Simulation summary

Calculations on Hf(NEtMe)4 adsorbed on bare TiN(100) (undissociated, 0.56 molecules/nm²) with r2SCAN+rVV10 yield a length of the shortest adsorbate-to-surface N-Ti bond of 2.33 angstrom, a length of the shortest adsorbate-to-surface Hf-N bond of 2.29 angstrom, a largest Δd(Hf-N) on adsorption of 0.162 angstrom, a largest Δd(C-N) on adsorption of 0.027 angstrom and a largest Δd(C-H) on adsorption of 0.013 angstrom.

With r2SCAN+rVV10, we obtain for HNMe2 adsorbed on bare rutile TiO2(110) (undissociated, 0.87 molecules/nm²) a length of the shortest adsorbate-to-surface N-Ti bond of 2.25 angstrom, a shortest N-H···O hydrogen bond length, from adsorbate H to acceptor O of 2.08 angstrom, a largest Δd(C-N) on adsorption of 0.022 angstrom and a largest Δd(N-H) on adsorption of 0.013 angstrom.